With DFT (PBEsol), we obtain for Cs2BaGe2Te4 (C2/m) (on the lattice of Cs2BaSn2Te4) (remark: doubtful) a hole effective mass (harmonic mean over directions) of 0.719 mₑ.
With DFT (PBEsol), we obtain for rock-salt NaCl (Fm-3m) (+0.75% biaxial strain in the (110) plane) a hole effective mass (harmonic mean over directions) of 1.340 mₑ, a strain-induced change in total energy of 0.371 meV/atom and an average in-plane stress (tensile positive) of 0.363 GPa.
With r2SCAN meta-GGA, we obtain for delafossite CuGaO2 (R-3m) (+1.5% uniaxial strain along [11-20]) (remark: doubtful: two programs disagree under PBEsol) a hole effective mass (harmonic mean over directions) of 1.528 mₑ.
Calculations on Mn2GeCl6 (C2/m) with rVV10 (remark: doubtful) yield a hole effective mass (harmonic mean over directions) of 2.113 mₑ.
With r2SCAN meta-GGA, we obtain for β-Li3TaO4 (+2% uniaxial strain along [001]) (remark: doubtful) a hole effective mass (harmonic mean over directions) of 2.087 mₑ.
Calculations on ScGe2SbTe5 (P3m1) with rev-vdW-DF2 yield a hole effective mass (harmonic mean over directions) of 0.121 mₑ.
Calculations on SrTiO3 (Amm2) with DFT (PBEsol) (remark: doubtful) yield a hole effective mass (harmonic mean over directions) of 1.134 mₑ.
Calculations on pyrochlore Lu2Pt2O7 (-3.6% biaxial strain in the (111) plane, other dimensions held) with DFT (PBEsol) yield a hole effective mass (harmonic mean over directions) of 1.294 mₑ, a median of the energy distribution of optical transitions of 6.054 eV, a strain-induced change in total energy of 53.20 meV/atom and an average in-plane stress (tensile positive) of -21.47 GPa.
With r2SCAN+D3(BJ), we obtain for C10H4Cl2N4Se4 (P2_1/c) (on the lattice of C10H4Cl2N4S4) a hole effective mass (harmonic mean over directions) of 1.722 mₑ.
With rVV10, we obtain for CAtN (R3m) (on the lattice of CIN) a hole effective mass (harmonic mean over directions) of 1.177 mₑ.
With r2SCAN meta-GGA, we obtain for Pb5HgSe3Te3 (P3m1) a hole effective mass (harmonic mean over directions) of 0.315 mₑ.
With mBJ, we obtain for ilmenite-type ZnSnO3 (-3% uniaxial strain along [0001]) a hole effective mass (harmonic mean over directions) of 2.961 mₑ.
Calculations on In3Al3P2Sb3As (P1) with r2SCAN meta-GGA yield a hole effective mass (harmonic mean over directions) of 0.168 mₑ.
Calculations on In2AlN3 (P3m1) (+1% uniaxial strain along [0001]) with DFT (PBEsol) (remark: doubtful: the gap is so narrow that the bands may be inverted) yield a hole effective mass (harmonic mean over directions) of 0.191 mₑ.
Calculations on Ba2Sc2O5 (C2/m) (on the lattice of Sr2Sc2O5) with r2SCAN meta-GGA (remark: doubtful) yield a hole effective mass (harmonic mean over directions) of 1.520 mₑ.
With HSE06+D3(BJ), we obtain for CH7N7O4 (Pc) (at 1 GPa) (remark: doubtful) a hole effective mass (harmonic mean over directions) of 4.768 mₑ.